{"formula": "wurtzite GaN with 4.17% B on the cation sublattice", "case": "(0001) film at +1% biaxial strain, one quasi-random Ga46B2N48 cell", "xc": "r2SCAN+rVV10", "remark": "not checked against measurements", "longitudinal acoustic velocity along c (open circuit) [km/s]": 8.16}
{"formula": "aqueous reaction of water with the ScN model cluster Sc(OH)₂(H₂O)-NHSc(OH)₂(H₂O) that breaks the Sc–N bond", "case": "3 further explicit waters, in pure water, hydrolysis", "xc": "PBE0-D3(BJ)/SMD//B3LYP-D4", "remark": "this method missed its lab check; includes the metal's uptake of water; the metal may hold too few waters; forms with a further bridge, which can be much lower, were left out", "relative Gibbs energy of the pre-reactive complex (25 °C, separated reactants as zero) [kJ/mol]": -51.9, "Gibbs energy of the transition state relative to the separated reactants (Sc-N breaks and H transfer, 25 °C) [kJ/mol]": -5.5, "G(product complex) − G(separated reactants) at 25 °C [kJ/mol]": -99.4}
{"formula": "2H-Se₂W", "case": "substitutional Cr on the W site", "xc": "G0W0 from r2SCAN + r2SCAN+rVV10 relaxation energies", "remark": "a lower state may be missing; less sure for a partly filled d or f shell; not converged with the cell's size; not checked against measurements", "acceptor level (0/-) above Ev [eV]": 1.27}
{"formula": "gas-phase dissociative electron attachment e⁻ + MoCp(allyl) → Mo(allyl)⁻ + Cp", "xc": "r2SCAN-D4//ωB97X-D3(BJ)", "remark": "not checked against measurements; a ground state's spin is unsure", "thermochemical reaction threshold ΔE(0 K) [eV]": 3.28}
{"formula": "rearranged OH-terminated amorphous InGaZnO₄ with 1.7 OH/nm² replaced by F", "case": "reaction OH(surface) + HF(g) → F(surface) + H2O(g), 1.16 nm² cell", "xc": "RPBE//r2SCAN+rVV10", "remark": "not checked against measurements; one patch of a glass that a learned potential made", "avg. reaction energy, zero to current coverage [eV]": -0.52, "incremental reaction energy, averaged from 0.9 per nm² up to this coverage [eV]": -0.56}
{"formula": "4H-SiC", "sg": "P63mc", "case": "C on Si's site next to interstitial C, 4H polytype, charge +2, Cs symmetry, atom: one of the defect's two C, with 3 C as neighbours", "xc": "r2SCAN meta-GGA", "on-site force constant along the stiffest axis (all other atoms fixed) [eV/Å²]": 55.1, "middle eigenvalue of the on-site force-constant matrix with all other atoms held fixed [eV/Å²]": 35.9, "smallest eigenvalue of the on-site force-constant matrix with all other atoms held fixed [eV/Å²]": 20.1}
{"formula": "neutral K atom interacting with a neutral Fe atom in vacuum", "case": "lowest electronic state found, spin-unrestricted", "xc": "scalar-relativistic r2SCAN", "⟨S²⟩ value at R = 0.2 Å": 0.75, "⟨S²⟩ value at R = 0.25 Å": 0.75, "⟨S²⟩ value at R = 0.3 Å": 0.76, "⟨S²⟩ value at R = 0.35 Å": 0.76, "⟨S²⟩ value at R = 0.4 Å": 0.76, "⟨S²⟩ value at R = 0.45 Å": 0.76}
{"formula": "Mg- and Ta-codoped o-ZrO₂ (Pca2₁), Mg at 3.12% and Ta at 6.25% of the cation sublattice", "case": "stress-free, one quasi-random Zr29Ta2MgO64 cell, single domain, axis 1 the long one and 3 along the polarization as counted from fluorite", "xc": "DFT-LDA", "remark": "not checked against measurements", "piezo coefficient d33 [pm/V]": -3.5, "piezo coefficient d31 [pm/V]": -1.2, "piezo coefficient d32 [pm/V]": -2.8, "piezo coefficient d15 [pm/V]": -2.2, "piezo coefficient d24 [pm/V]": 9.1, "effective piezoelectric coefficient d33,f of a clamped film along c [pm/V]": -4.82}
{"formula": "monoclinic O₂Zr", "case": "substitutional Al on the Zr site, in its lowest form at each charge", "xc": "r2SCAN meta-GGA", "remark": "not checked against measurements", "relaxation volume for q = -1, EF at the VBM [Å^3]": -3.6, "V_rel (q = -1, EF = CBM) [Å^3]": -3.7, "sensitivity of the defect formation energy to biaxial tensile strain in the (001) plane, charge state -1, electron chemical potential at the VBM [meV/%]": 149, "dE_f/dε (uniaxial stress ∥ [100], tensile ε > 0, q = -1, EF = E_VBM) [meV/%]": -12}
{"formula": "amorphous In-Ga-Zn oxide (In:Ga:Zn = 1:1:4)", "case": "In atom (bonded to 5 O; 3.57 Å from the defect) at interstitial H (charge -1; as H on metal; nearest metals Ga at 1.5 Å, Ga at 2.3 Å, Zn at 2.5 Å, Zn at 3.0 Å and Ga at 3.1 Å)", "xc": "r2SCAN meta-GGA", "remark": "such values missed their lab check, which had only other elements; a learned potential made the glass; usually not the lowest form at this charge", "C_Q(¹¹⁵In) [MHz]": -227, "electric field gradient asymmetry parameter": 0.80}
{"formula": "H interstitial in amorphous Ga₂O₃", "case": "mean over sites", "xc": "HSE06 (relaxed in HSE06) + transition-state theory with r2SCAN prefactors", "remark": "a learned potential made the glass; not checked against measurements; in r2SCAN it would probably ionise first at some sites", "log10 k_hop(100 °C) in s⁻¹, minimum-Ea H migration between metal cations, defect charge -1": 1.2, "log10 k_hop(250 °C) in s⁻¹, minimum-Ea H migration between metal cations, defect charge -1": 4.7, "log10 k_hop(400 °C) in s⁻¹, minimum-Ea H migration between metal cations, defect charge -1": 6.6}
{"formula": "Hf4Al3", "sg": "P6/mmm", "case": "r2SCAN structure", "xc": "HSE06 + Boltzmann transport with a constant mean free path", "remark": "the same calculation in r2SCAN missed its lab check; the mean Hall coefficient's sign depends on the scattering that is assumed; so anisotropic that a polycrystal's value can lie far from the mean", "weak-field ordinary Hall coefficient at 295 K with the magnetic field along the a axis [×10⁻¹⁰ m³/C]": 5.42, "295 K low-field ordinary Hall coefficient (B along c, electrons negative, holes positive) [×10⁻¹⁰ m³/C]": -29.5, "295 K ordinary Hall coeff. (low field, avg. over directions, − for electrons, + for holes) [×10⁻¹⁰ m³/C]": -6.22}